Calculated properties

| Compound | Symmetry | Case | Theory | Remark | Result |
|---|---|---|---|---|---|
| C2H4 adsorbed on Rh(111) | - | - | detailed balance with unit sticking on RPBE//rev-vdW-DF2 | the same calculation in rev-vdW-DF2 missed its lab check on binding energies | log10 of the desorption rate constant in s⁻¹ (200 °C) 11.2; log10 of the desorption rate constant in s⁻¹ (300 °C) 12.0; log10 of the desorption rate constant in s⁻¹ (400 °C) 12.5 |
| dried amorphous SiO2 surface with strained, exposed Si and a free OH density of 1.4 nm⁻² | - | Si atom (bonded to 3 C and N) of intact adsorbed SiMe3(NEt2), coverage 0.69 per nm² | r2SCAN ΔSCF on r2SCAN+rVV10 geometries | its lab check passed, but had no case like this; one small patch, and a learned potential made the glass; the surface is metastable, as it has a lower form | core-level Si 2p3/2 binding energy (from the vacuum level of the adsorbate-free surface, calibrated to one measured line) 107.21 eV; core-level Si 2p3/2 binding-energy shift (relative to the substrate's own line) -1.60 eV; initial-state part of the Si 2p3/2 shift (relative to the substrate's own line) -1.09 eV; final-state (screening) part of the Si 2p3/2 shift (relative to the substrate's own line) -0.51 eV |
| cleavage of the Si–N bond of the silicon nitride cluster model Si(NHSiH3)2(NH2)-NHSiH3 by H3PO4 in aqueous solution | - | 3 further explicit waters, etchant at 1 mol/L, associative path | ωB97M-V/SMD//B3LYP-D4 | this method missed its lab check | electronic energy of the reactant complex relative to the separated reactants -77.4 kJ/mol; electronic energy of the first transition state relative to the separated reactants (Si-O forms) -66.0 kJ/mol; electronic energy of the first intermediate relative to the separated reactants (adduct) -103.9 kJ/mol; electronic energy of the second transition state relative to the separated reactants (H transfer) -97.2 kJ/mol; electronic energy of the second intermediate relative to the separated reactants (adduct) -108.6 kJ/mol; electronic energy of the third transition state relative to the separated reactants (Si-N breaks) -87.0 kJ/mol |
| gas-phase dissociative electron attachment e⁻ + BMe(AsH3) → B(AsH3)⁻ (as loosely held pieces) + CH3 | - | - | B2GP-PLYP-D3(BJ)//ωB97X-D3(BJ) | not checked against measurements; a ground state's spin is unsure | thermochemical threshold energy at 0 K 2.85 eV |
| (100) 180° domain wall in tetragonal PbTiO3 | - | - | r2SCAN+rVV10 | this method missed its lab check | wall width 2ξ of a tanh profile 2.8 Å |
| breaking of the Si-Ge bond in a cluster model of SiGe, SiH(SiH3)2-GeH3, on reaction with OH⁻ in the aqueous phase | - | 3 further explicit waters, etchant at 1 mol/L, associative path | ωB97M-V/SMD//B3LYP-D4 | this method missed its lab check | Gibbs energy of the reactant complex relative to the separated reactants (25 °C) 32.0 kJ/mol; Gibbs energy of the first transition state relative to the separated reactants (Si-O forms, 25 °C) 52.4 kJ/mol; Gibbs energy of the first intermediate relative to the separated reactants (adduct, 25 °C) 23.0 kJ/mol; Gibbs energy of the second transition state relative to the separated reactants (Si-Ge breaks, 25 °C) 56.8 kJ/mol; Gibbs energy of the second intermediate relative to the separated reactants (with the bond broken and a new group on the center, 25 °C) 15.9 kJ/mol; Gibbs energy of the third transition state relative to the separated reactants (H transfer, 25 °C) 36.3 kJ/mol |
| bare (0001) face of ruthenium | - | reaction Ti(NMe2)4 → Ti(NMe2)3* + NMe2* (Ti(NMe2)4 = tetrakis(dimethylamido)titanium) at a full inhibitor layer of bis(dimethylamino)dimethylsilane (bound by SiMe2(NMe2)2 → SiC6H17N2* + ½ H2; 1.9 per nm²), 1.57 nm² cell, gas at 10 Pa | transition-state theory on rev-vdW-DF2//r2SCAN+rVV10 | not checked against measurements; a structure isn't fully relaxed; from a constrained structure, not a true saddle; the final products' energy is unknown; the inhibitors move aside, over an unknown barrier; with estimated vibrations | log10 of the net rate per site in s⁻¹, ignoring competing reactions (150 °C) -33.2; log10 of the net rate per site in s⁻¹, ignoring competing reactions (250 °C) -28.1; log10 of the net rate per site in s⁻¹, ignoring competing reactions (350 °C) -24.7 |
| surface reaction NH2* + O* ⟶ NH* + OH* on the Mo(111) slab | - | - | optB88-vdW//rev-vdW-DF2 | the same calculation in rev-vdW-DF2 missed its lab check | activation barrier from the separately adsorbed reactants 0.80 eV |
| wurtzite GaN alloyed with Y at 8.33% of the cation sites | - | (0001) film at +3% biaxial strain, one quasi-random Ga44Y4N48 cell | r2SCAN | not checked against measurements | lattice constant a 3.336 Å; lattice constant c 5.124 Å |
| non-crystalline InGaZnO4 formed by cooling at 270 kelvin per picosecond | - | O atom (bonded to 3 Ga and 1 Zn; to 2 Ga and 1 Zn without the defect; 3.66 Å from the defect) at interstitial H (charge -1; as a hydroxyl; nearest metals Zn at 2.3 Å, In at 2.5 Å, In at 2.6 Å, In at 2.7 Å and In at 2.9 Å) | r2SCAN | not checked against measurements; a learned potential made the glass; metals trap two of the electrons, and in HSE06 such forms are almost never as stable as charge +1; without the cell's charged background, about 0.2 eV higher per unit of positive charge; with the core hole its sign may differ | initial-state O 1s binding-energy shift (relative to its element's mean in the defect-free film) 0.54 eV; initial-state O 1s binding-energy shift (relative to the same atom without the defect) -0.04 eV |
| isolated Ta adatom on Co(0001) at an A step (square microfacet) | - | - | transition-state theory on RPBE | the same calculation in r2SCAN+rVV10 missed its lab check on barriers | rate per path of hopping on the terrace (25 °C) 1.1e+08 s⁻¹; rate per path of hopping on the terrace (100 °C) 7.8e+08 s⁻¹; rate per path of hopping on the terrace (250 °C) 7.5e+09 s⁻¹; rate per path of hopping on the terrace (400 °C) 2.6e+10 s⁻¹ |
| cubic yttrium oxide | Ia-3, #206 | oxygen vacancy, net spin 1 μB at charge +1 and 0 μB at charge 0 | r2SCAN | the host also self-traps holes; such values missed their lab check | emission width at 0 K (hole capture at charge 0) 0.46 eV |
| bare a-HfO2 | - | top Hf atom (originally bonded to 5 O) carrying 3 CH3COO (the surface has 3 H on its O atoms), 1.19 nm² cell | r2SCAN+rVV10 | a state may be metastable; one patch of a glass that a learned potential made | Bader charge of the Hf atom 2.78 e; total Bader charge of the ligands -2.23 e; outward displacement of the Hf atom 0.57 Å; length of the Hf atom's shortest bond to the surface 2.01 Å; number of the Hf atom's remaining bonds to the surface 5 |
| O2 substituting for Se in freestanding single-layer InSe | - | - | HSE06 | the defect holds the carrier little better than the perfect sheet does; such values missed their lab check | transition level above valence band (+2/+1) -0.46 eV; transition level below conduction band (+2/+1) 2.72 eV; transition level relative to the vacuum level (+2/+1) -6.89 eV; transition level above valence band (+1/0) -0.19 eV; transition level below conduction band (+1/0) 2.45 eV; transition level relative to the vacuum level (+1/0) -6.62 eV |
| As substituting for one Al atom at a depth of 4.9 Å in Al/Sc-terminated Al3Sc(111) | - | - | BEEF-vdW on rescaled rev-vdW-DF2 geometries | the same calculation in rev-vdW-DF2 missed its lab check on pure metals | substitution energy (As taken from gaseous AsH3 minus 3/2 H2, Al returned to solid Al) -0.62 eV |
| H2O uptake by the [Al(C10H12N2O8)]⁻ anion in aqueous solution yielding the [Al(C10H12N2O8)(OH)]²⁻ dianion and H⁺ | - | ligand, in any protonation state: ethylenediaminetetraacetate | LC-ωPBE-D3(BJ)/SMD//B3LYP-D4 with no outer waters and a literature proton hydration energy | the same calculation in ωB97M-V/SMD missed its lab check; the method's mean absolute error on like measurements is 4.1 log units | pKa at 25 °C 15.0 |